DFT results

pristine Cu(111), O atom (in C4CoO4; bonded to C; O-C 1.14 Å; one of 2 alike) of reacted Co2(CO)8 (split into 2 × C4CoO4 (on Cu)), coverage 1.14 per nm² by PBEsol ΔSCF on r²SCAN+rVV10 geometries (remark: its lab check passed, but had no case like this; other products may be lower; a charge-transfer final state, so the main line may lie higher) => O 1s core-level binding energy relative to EF (calibrated against one experimental peak) 533.16 eV
monoclinic HfO2(-111) hydroxylated to 2.3 bridged and 2.3 terminal OH groups/nm², surface Hf atom (bonded to 6 O, and to N of the adsorbate; 1.5 Å below the adsorbate-free surface's top heavy atom; one of 2 alike) beside the adsorbed product of the step O-H* + Ta(NtBu)(NEt2)3 → O-Ta(NtBu)(NEt2)2* + HNEt2, coverage 0.76 per nm² by PBEsol ΔSCF on r²SCAN+rVV10 geometries (remark: its lab check passed, but had no case like this; the product may have lower forms; less sure for a transition metal in a compound) => Hf 4f7/2 core-level shift with respect to the substrate line -0.13 eV
amorphous In-Ga oxide (In:Ga = 2:1), O atom (bonded to 2 In and 2 Ga at 1.90 to 2.30 Å), defect-free, quenched sample 5 by r²SCAN with semicore states (remark: such values missed their lab check; a learned potential made the glass; the sign means little, as η is near 1) => ¹⁷O quadrupolar coupling constant C_Q 1.99 MHz
[Fe(C6H12NO4)(H2O)2]2+ in water, octahedral, sextet, ligand bound by 2 alcohol OH, 1 amine N and 1 carboxyl O, protonated at coordinated alcohol O ×2; ligand, in any protonation state: bicinate by B3LYP-D4/C-PCM with 12 explicit outer waters => mean Fe–O_carboxyl distance 1.996 Å, mean bond length from Fe to the ligand's alcohol OH 2.053 Å, average distance from iron to the coordinated amino nitrogen 2.222 Å, mean Fe–O(H2O) bond length 2.002 Å, nHB donated to outer-shell waters 6, number of H-bonds accepted from outer-shell waters 1
A-lanthanum(III) oxide, Si replacing La, net spin 1 μB at charge 0 and 0 μB at charge -1, in a metastable form at charge 0 by DD-r²SCAN (remark: one charge is never the lowest (negative U); the host also self-traps holes; such values missed their lab check) => PL FWHM (0 K, hole capture, initial charge -1) 0.55 eV
rutile-based superlattice of TiO2 and SiO2 layered parallel to the (101) plane, 3 and 1 cation planes in turn, stress-free, space group P21/c, the ideal rutile cell's axes by LDA (remark: the same calculation in r2SCAN+rVV10 missed its lab check; undoped rutile TiO2 comes out much too soft) => wavenumber of the soft transverse optical phonon polarised along a 120 cm⁻¹, soft TO mode frequency for E ∥ b 79 cm⁻¹, soft-mode frequency (E ∥ c) 84 cm⁻¹, relative weight of the soft mode in the phonon part of the permittivity (E ∥ a) 0.53, soft-mode dielectric strength normalised to the sum over all polar phonons (E ∥ b) 0.16, soft-mode fraction of the ionic dielectric tensor component ε_ion,cc 0.34
In-Ga-O in the amorphous phase (In:Ga at. ratio 1:2), O atom (bonded to 1 In and 2 Ga; 3.84 Å from the defect) at an O vacancy holding two H (charge +2; as one H on metal and a hydroxyl; the missing O was bonded to 2 Ga; nearest metals Ga at 1.8 Å, Ga at 2.0 Å, Ga at 2.7 Å, In at 3.3 Å and In at 3.5 Å) by r2SCAN (remark: such values missed their lab check; a learned potential made the glass) => ¹⁷O quadrupolar coupling constant C_Q 5.25 MHz, η (EFG) 0.53
the aqueous cleavage of the Ge-Ge bond of Ge(GeH3)(OH)2-GeH3 (a cluster model of germanium) by F⁻, no further explicit waters, etchant at 1 mol/L, associative path by ωB97M-V/SMD//B3LYP-D4 (remark: this method missed its lab check; with so few waters the separated reactants lie too high, so the etchant seems too reactive) => ΔG(separated reactants → reactant complex) at 25 °C -21.9 kJ mol⁻¹, Gibbs free energy of the first transition state (Ge-F bond formation) relative to the separated reactants at 25 °C -9.6 kJ mol⁻¹, Gibbs free energy of the first intermediate (adduct) relative to the separated reactants at 25 °C -25.4 kJ mol⁻¹, ΔG_TS2 (Ge-Ge breaking, T = 25 °C, relative to the free reactants) 20.8 kJ mol⁻¹, G(INT2) − G(separated reactants) at 25 °C (bond broken, new group on the center) 15.3 kJ mol⁻¹, ΔG(TS3, H transfer) vs. separated reactants at 25 °C 46.4 kJ mol⁻¹
gas-phase protolysis MoH2Cp2 + HBr → MoHCp2Br + H2 by ωB97M-V//ωB97X-D3(BJ) (remark: this method missed its lab check on transition metals' reaction enthalpies) => reaction enthalpy ΔHr (298 K) -65.1 kJ mol⁻¹, reaction Gibbs free energy (T = 100 °C, p = 1 bar) -55.8 kJ mol⁻¹, reaction Gibbs free energy (T = 200 °C, p = 1 bar) -53.3 kJ mol⁻¹, reaction Gibbs free energy (T = 300 °C, p = 1 bar) -51.0 kJ mol⁻¹, reaction Gibbs free energy (T = 400 °C, p = 1 bar) -48.7 kJ mol⁻¹
Mo (molybdenum) (Im-3m), (100) cleavage through a layer of substitutional Rh on Mo sites, 2.52 Rh per nm² or 1 per 4 primitive cells of the plane, neutral cell, cut between atomic planes 1.58 Å apart by r2SCAN (remark: r2SCAN probably overstates the clean faces' magnetism) => rigid separation energy in the large-separation limit 6.798 J/m2
Si dangling bond (backed by two Si and one O) with added O near the interface of HfO2/SiO2 on Si(001), 0.5 Å into the Si from interface 4, the lower (001) face of Si against SiO2 by HSE06 (remark: one site in one model; shallow levels aren't counted; a lower structure may be missing; the passivant also bonds to other atoms; includes a wider rearrangement of the stack) => stable charge state throughout the Si band gap -1 e
barium and tungsten co-doped Hf0.5Zr0.5O2, monoclinic P21/c polymorph, 6.25% and 6.25% of cation sites respectively, stress-free, one quasi-random Hf14Zr14Ba2W2O64 cell by LDA (remark: not checked against measurements) => average high-frequency dielectric constant ε∞ 5.29
near-interface Si_Al in an a-Al2O3/a-SiO2 stack, 4.9 Å into the amorphous Al2O3 from interface 2, at a site bonded to 5 O by HSE06 (remark: one site in one model) => net magnetic moment (spin only) in charge state +2 1 μB, shortest bond length of the Si atom, to O, charge state +2 1.665 Å, IAO charge on the silicon atom (q = +2) 1.75 e, peak single-atom spin from Hirshfeld population analysis, on O, in the +2 charge state 0.47 μB
amorphous HfO2 film on amorphous InGaZnO4, Hf atom (bonded to 8 O at 2.09 to 2.75 Å; 1.8 Å from the defect's centre; 1.2 Å into the amorphous HfO2 from the interface) at an O vacancy (charge +2; 1.9 Å into the amorphous HfO2 from the interface) in a stack by HSE06 ΔSCF (remark: atoms' shifts narrowly missed their lab check; one small model of the interface; includes a wider rearrangement of the stack; atoms move off their sites; the defect has rebonded away from its first site; the frozen core made Hf's shifts 21% too large in test molecules) => Hf 4f core-level shift with respect to the mean binding energy in the interior of a-HfO2 without the defect 0.46 eV
wurtzite cadmium(II) selenide (P6_3mc), Sc replacing Cd, with the pure elements as reservoirs by r²SCAN+rVV10 with HSE06 band edges (remark: not checked against measurements) => formation energy for EF in the middle of the band gap -2.66 eV, favored charge state for the Fermi level at the gap center 1 e
clean GaN(10-10), reacted AlEt3 (split into C2H5Al (on Ga and N) and 2 × C2H5 (on Ga)), coverage 1.01 per nm² by r²SCAN on r²SCAN+rVV10 geometries (remark: other products may be lower) => adsorbate-induced vacuum level shift relative to the adsorbate-free surface -0.54 eV
clean IrO2(110), etch step Cl2(g) → 2 Cl (each on 1 Ir) (Cl2 breaking its Cl-Cl bond), 1.20 nm² cell by RPBE//r²SCAN+rVV10 (remark: not checked against measurements; a structure isn't fully relaxed) => E_product − E_reactants for the same dissociation (reactants separated, product the lowest in energy found and possibly bonded otherwise than written) -3.11 eV
AlN (aluminium nitride), C replacing N complexed with Y replacing Al, charge +3, atom: Y with 4 N at 2.15 to 2.95 Å and 1 C at 2.42 Å, part of the defect by HSE06 ΔSCF on r²SCAN geometries (remark: such values missed their lab check, which had only other elements; an unsure alignment) => ΔEB(Y 3d) relative to Y_Al (q = 0) 2.05 eV
(0001) surface of ruthenium with every fcc hollow occupied by one hydrogen atom, N atom (bonded to 3 C and Al) of intact adsorbed AlH3(NMe3), coverage 0.99 per nm² by r²SCAN on r²SCAN+rVV10 geometries (remark: the hole is probably overscreened in this small cell) => Bader atomic charge q(N) in the core-hole final state, hole charge counted -1.19 e, Bader electrons gained by the adsorbate upon core-hole creation (overestimates the charge transfer) 0.52
hafnon (hafnium(IV) silicate), N replacing O complexed with Ti replacing Hf, charge +1, atom: N with 1 O at 1.51 Å, 1 Si at 1.77 Å, 1 Ti at 2.16 Å and 1 Hf at 2.30 Å, part of the defect by r2SCAN => net Bader charge on N in the ground state -1.02 e
Si2N2O (Cmc21), F on O's site, net spin 1 μB at charge 0 and 0 μB at charge -1, in a metastable form at charge -1 by r²SCAN + one-dimensional multiphonon theory with HSE06 coupling (remark: one charge is never the lowest (negative U); such values missed their lab check badly, and real capture can be far faster) => direct multiphonon electron capture cross-section at room temperature, charge state 0 4e-14 cm²
amorphous HfO2 film on amorphous InGaZn4O7, O atom (bonded to 1 Si at 1.70 Å, 1 Ga at 1.99 Å and 1 In at 2.14 Å; bonded to the added Si; 3.3 Å into the amorphous InGaZn4O7 from the interface) at Si on Zn's site with added H (charge +3; 3.7 Å into the amorphous InGaZn4O7 from the interface) in a stack by r²SCAN ΔSCF on HSE06 geometries (remark: atoms' shifts narrowly missed their lab check; one small model of the interface; includes a wider rearrangement of the stack) => O 1s core-level shift with respect to the mean binding energy in the interior of a-InGaZn4O7 without the defect 2.08 eV
one Ru adatom at the A step of Os(0001), the step with a square microfacet by PBEsol (remark: the same calculation in r2SCAN+rVV10 missed its lab check on metal adatoms) => adsorption energy of the adatom attached to the step from the lower terrace, free-atom reference (negative = bound) -7.926 eV
monoclinic zirconium oxide (P2_1/c), Ni replacing Zr, charge 0, spin 1, about C1 symmetry, nucleus: Ni with 6 O at 1.86 to 2.18 Å, part of the defect and with the most spin by PBEsol on HSE06 geometries (remark: transition-metal guests' couplings missed their lab check; a lower, rearranged state exists; not a gapped ground state in this method; the orbital term is left out, and may be large) => axial nickel-61 hyperfine coupling constant b (convention A∥ = a + 2b) -34.9 MHz